DFT results

1. InAl<sub>2</sub>As<sub>3</sub> [Cc], temperature: 600 K: r2SCAN+rVV10 median mean free path of heat carriers 160 nm, median group velocity v<sub>g</sub> of the heat carriers 2.6 km s⁻¹, median lifetime of heat-carrying phonons 56 ps